formula  space group  system  method  remark  energy of formation [eV/atom]
corundum-type Mg4Ta2O9  -  P-3c1-ordered, unlike-pair fraction 67%  SevenNet-l3i5 (machine-learned potential)  -  -2.8
strontium titanium osmium oxide Sr2TiOsO6  No. 225  -  optB86b-vdW  -  -2.7
CrB-type YGe  -  -  AM05  doubtful: it includes the strain energy of another functional's geometry  -1.0
Rh-Sn compound Rh3Sn4  No. 166  -  optB88-vdW  -  -0.2
Hf-Mn-Ag compound Hf3Mn2Ag  No. 123  -  DFT (LDA)  -  -0.2
Ba2GaAl  R3m  -  DFT-HSE06  doubtful: it includes the strain energy of another functional's geometry  -0.4
barium gold bismuth antimonide BaAu2BiSb  No. 11  -  N12  doubtful: it includes the strain energy of another functional's geometry  -0.5
Ge3SbO4F3  No. 1  -  DFT-PBEsol  -  -1.6